| Compound | Space group | Method | Bulk modulus K [GPa] |
|---|---|---|---|
| Sr4GeTe2 | I-42d | r²SCAN+rVV10 | 34 |
| InAlO3 | Pnma | LDA | 224 |
| FeNa2O4 | Fd-3m | r²SCAN+U | 62 |
| Ba4AgMo5O20 | P-1 | r²SCAN+U | 47 |
| In3Pt2Rb | P4/nmm | r²SCAN+rVV10 | 49 |
| Au4CuCs | Cmmm | r²SCAN | 72 |
| Be3AgNi8Si4 | Pm-3m | r²SCAN | 209 |
| double perovskite In2MnNiO6 | - | r²SCAN+U | 194 |
| Sn2In3ScHg2S12 | Imm2 | r²SCAN+rVV10 | 58 |
| Sr7Ag2O12 | R32 | r²SCAN | 91 |
| La5Se5S2 | C2/m | PBEsol | 65 |
| TaInF8 | Cmmm | r²SCAN+rVV10 | 50 |